DFT results

## ordered RhAsSe0.25S0.75 [No. 146]
PET-OMAD-S+D3(BJ) (machine-learned potential) results
polycrystalline shear wave velocity: 3.309 km s⁻¹
θD^el: 436.9 K

## Al1 Cu2 S4 Tl1 [No. 121]
r²SCAN results
lowest zone-center optical phonon frequency (negative if imaginary): 61.02 1/cm

## In1 Sc1 Se3 Zn1 [No. 63]
r²SCAN results
E_form: -1.15 eV atom⁻¹

## Na2HgBrCl3 [Amm2]
BEEF-vdW results
cell volume per atom: 27.3 Å^3/atom

## ordered Mg0.4Cd0.6S [No. 166], -2% biaxial strain in the (10-10) plane
r²SCAN results
static εr: 20.3

## Cd2Mg3ZnSe6 [P1]
vdW-DF-cx results
cell volume per atom: 26.9 Å^3/atom

## Al6 As5 P1 [No. 21], -0.75% biaxial strain in the (001) plane
r²SCAN results
calculated band gap Eg: 1.66 eV

## Co4 Ge1 Mn3 [No. 139]
HISS results
remark: doubtful
cell volume per atom: 14.5 Å^3/atom

## Ga4 In2 P3 Sb3 [No. 156]
r²SCAN results
remark: without LO-TO splitting
highest-frequency Γ mode without LO–TO splitting: 354 1/cm

## In1 Na2 S3 Sc1 Se1 [No. 6]
PBE0 results
calculated band gap Eg: 2.72 eV

## Cs1 F5 Rb1 Sb1 [No. 38]
r2SCAN+SOC results
remark: doubtful: it includes the strain energy of another functional's geometry
mixing energy relative to Rb2SbF5 and Cs2SbF5 in the Cmcm structure: 6.010 meV per atom

## ordered MoS0.5SeTe0.5 [No. 160], +1.2% biaxial strain in the (0001) plane
r2SCAN+D3(BJ) results
cell volume per atom: 21.2 Å^3/atom